Computed values

Task: estimate the PBE+D3(BJ) result for neutral antisite Se on the Te sublattice (site 2 of 5) in triclinic Bi3SbSeTe5 [#1] (30-atom supercell).
Answer: mean radial displacement of the defect's first coordination shell (positive outward) -0.084 Å and maximum host-atom displacement 0.109 Å

Task: estimate the LDA result for the neutral Co vacancy in tetragonal CoNi3Si8 [#123] (48-atom supercell).
Answer: mean radial displacement of the defect's first coordination shell (positive outward) -0.076 Å and maximum host-atom displacement 0.080 Å

Task: estimate the PBE+D3(BJ) result for the neutral vanadium vacancy in trigonal S3SeVW [#156] (24-atom supercell).
Answer: mean radial displacement of the defect's first coordination shell (positive outward) 0.087 Å and maximum host-atom displacement 0.117 Å

Task: estimate the r²SCAN result for a neutral Mo-on-W antisite in WMoO6 [P4mm] (32-atom cell).
Answer: mean radial displacement of the defect's first coordination shell (positive outward) -0.009 Å and maximum host-atom displacement 0.021 Å

Q: What does GGA-PBE give for a neutral N vacancy (site 3 of 8) in In3GaN4 [Pm] (32-atom cell)?
A: The mean radial displacement of the defect's first coordination shell (positive outward) is 0.067 Å and the maximum host-atom displacement is 0.295 Å.

Task: estimate the GGA-PBE result for a neutral Te vacancy in Ba2OTe [C2/m] (under +0.75% of biaxial strain in the (11-20) plane (on the ordered crystal's own axes), 36-atom cell).
Answer: mean radial displacement of the defect's first coordination shell (positive outward) 0.008 Å and maximum host-atom displacement 0.181 Å

Task: estimate the PBE+D3(BJ) result for a neutral Ag vacancy (site 1 of 4) in Ag4ClI3 [P3m1] (32-atom cell).
Answer: mean radial displacement of the defect's first coordination shell (positive outward) -0.123 Å and maximum host-atom displacement 0.219 Å

Task: estimate the GGA-PBE result for the neutral Co vacancy (site 2 of 2) in orthorhombic Co3NiSi8 [#65] (24-atom supercell).
Answer: mean radial displacement of the defect's first coordination shell (positive outward) -0.038 Å and maximum host-atom displacement 0.059 Å

Task: estimate the r²SCAN result for the neutral O vacancy (next to 5 Mg and 1 Zn) in monoclinic Mg5O7Zn2 [#12] (56-atom supercell).
Answer: mean radial displacement of the defect's first coordination shell (positive outward) -0.016 Å and maximum host-atom displacement 0.471 Å

Task: estimate the r²SCAN result for the neutral Ga vacancy (site 2 of 2) in orthorhombic As2GaIn [#38] (32-atom supercell).
Answer: mean radial displacement of the defect's first coordination shell (positive outward) -0.154 Å and maximum host-atom displacement 0.258 Å

Q: What does LDA give for a neutral O vacancy (site 2 of 4) in GeSi3O8 [C2] (24-atom cell)?
A: The mean radial displacement of the defect's first coordination shell (positive outward) is -0.280 Å and the maximum host-atom displacement is 0.440 Å.

Task: estimate the rev-vdW-DF2 result for the neutral Ni vacancy in 1T-NiTe2 (27-atom supercell).
Answer: mean radial displacement of the defect's first coordination shell (positive outward) 0.128 Å and maximum host-atom displacement 0.131 Å

Task: estimate the GGA-PBEsol result for neutral antisite P on the Sb sublattice in monoclinic Al4As2PSb [#6] (32-atom supercell).
Answer: mean radial displacement of the defect's first coordination shell (positive outward) -0.208 Å and maximum host-atom displacement 0.214 Å

Task: estimate the GGA-PBEsol result for a neutral As-on-Hg antisite in HgZn4As3 [P4/mmm] (32-atom cell).
Answer: mean radial displacement of the defect's first coordination shell (positive outward) -0.346 Å and maximum host-atom displacement 0.612 Å

Q: What does GGA-PBE give for the neutral K vacancy in tetragonal IKO4 [#88] (24-atom supercell)?
A: The mean radial displacement of the defect's first coordination shell (positive outward) is 0.054 Å and the maximum host-atom displacement is 0.155 Å.

Q: What does PBE+D3(BJ) give for a neutral Ta vacancy in TaMoS4 [P-6m2] (24-atom cell)?
A: The mean radial displacement of the defect's first coordination shell (positive outward) is 0.022 Å and the maximum host-atom displacement is 0.069 Å.

Q: What does GGA-PBEsol give for the neutral N vacancy (site 2 of 3) in rhombohedral N5Sc4Y [#166] (30-atom supercell)?
A: The mean radial displacement of the defect's first coordination shell (positive outward) is 0.114 Å and the maximum host-atom displacement is 0.115 Å.

Task: estimate the GGA-PBE result for the neutral N vacancy (site 5 of 6) in trigonal AlGa4InN6 [#156] (36-atom supercell).
Answer: mean radial displacement of the defect's first coordination shell (positive outward) 0.029 Å and maximum host-atom displacement 0.174 Å

Q: What does GGA-PBE give for a neutral Re-on-Nb antisite in NbReSi4 [C2/m] (36-atom cell)?
A: The mean radial displacement of the defect's first coordination shell (positive outward) is -0.005 Å and the maximum host-atom displacement is 0.031 Å.

Task: estimate the GGA-PBEsol result for neutral antisite Ta on the Nb sublattice in rhombohedral Li2NbO6Ta [#148] (40-atom supercell).
Answer: mean radial displacement of the defect's first coordination shell (positive outward) 0.003 Å and maximum host-atom displacement 0.007 Å

Q: What does r²SCAN give for the neutral O vacancy (site 3 of 3) in B-O5Ta2 [#15] (28-atom supercell)?
A: The mean radial displacement of the defect's first coordination shell (positive outward) is -0.005 Å and the maximum host-atom displacement is 0.127 Å.

Task: estimate the GGA-PBE result for the neutral In vacancy in tetragonal Cu2GaInS4 [#82] (32-atom supercell).
Answer: mean radial displacement of the defect's first coordination shell (positive outward) -0.113 Å and maximum host-atom displacement 0.156 Å

Task: estimate the r²SCAN result for neutral antisite P on the Al sublattice (next to 2 As and 2 P) in monoclinic Al5AsP4 [#8] (30-atom supercell).
Answer: mean radial displacement of the defect's first coordination shell (positive outward) 0.057 Å and maximum host-atom displacement 0.099 Å

Q: What does LDA give for the neutral In vacancy (site 2 of 2) in rhombohedral AlGa2In2N5 [#160] (40-atom supercell)?
A: The mean radial displacement of the defect's first coordination shell (positive outward) is 0.098 Å and the maximum host-atom displacement is 0.119 Å.